DFT results

- tetragonal Pd2Ti [I4/mmm, no. 139]: HSE06 density of electronic states g(E) within roughly 0.4 eV on either side of the Fermi level 0.438 states/eV per atom
- trigonal Ti4CSb2P [P-3m1, no. 164]: vdW-DF-cx density of electronic states g(E) within roughly 0.4 eV on either side of the Fermi level 0.626 states/eV per atom
- Ca3MgPd8 [Cm]: GGA-PBEsol density of electronic states g(E) within roughly 0.4 eV on either side of the Fermi level 0.538 states/eV per atom
- BaPdCu5P2 [P4/mmm], O substituting for P, 1 in 8: r²SCAN density of electronic states g(E) within roughly 0.4 eV on either side of the Fermi level 0.361 states/eV per atom
- L12 Ni3Pt [Pm-3m, no. 221], substitutional Fe impurity at the Ni site, 1 in 24: HSE06 (remark: doubtful: the cell isn't fully relaxed) density of electronic states g(E) within roughly 0.4 eV on either side of the Fermi level 0.377 states/eV per atom, spin polarisation near the Fermi level -55.37 %, total spin magnetic moment of the cell 27.76 Bohr magnetons, max. atomic spin moment ms 3.625 Bohr magnetons
- tetragonal AlCuPt2 [P4/mmm, no. 123], substitutional Ni impurity at the Al site, 1 in 8: HSE06 density of electronic states g(E) within roughly 0.4 eV on either side of the Fermi level 0.233 states/eV per atom
- Hf2BN [Cmcm], neutral Hf vacancy (5-fold site), 32-atom cell: r2SCAN+SOC density of electronic states g(E) within roughly 0.4 eV on either side of the Fermi level 0.244 states/eV per atom
- tetragonal Sc4AsS3 [I4/mmm, no. 139], neutral Sc monovacancy (next to 1 As and 5 S), 32-atom cell: MS0 density of electronic states g(E) within roughly 0.4 eV on either side of the Fermi level 0.395 states/eV per atom
- monoclinic Cr2W8Nb3TiTa2 [Pm, no. 6]: GGA-PBEsol density of electronic states g(E) within roughly 0.4 eV on either side of the Fermi level 0.733 states/eV per atom, frequency of the highest optical mode at Γ in the computed cell 289.1 1/cm, TaNb2W4Cr–TaTi2W4Cr mixing energy (R-3m endmembers as reference) -3.032 meV atom⁻¹
- monoclinic SnAu4Mg2 [C2/m, no. 12]: MS0 density of electronic states g(E) within roughly 0.4 eV on either side of the Fermi level 0.288 states/eV per atom
- trigonal Al2Cu2Pt [P3m1, no. 156], neutral Al monovacancy (8-fold site), 30-atom cell: r2SCAN-L density of electronic states g(E) within roughly 0.4 eV on either side of the Fermi level 0.350 states/eV per atom
- Ca2Pt3AlSi4 [C222]: optB88-vdW density of electronic states g(E) within roughly 0.4 eV on either side of the Fermi level 0.354 states/eV per atom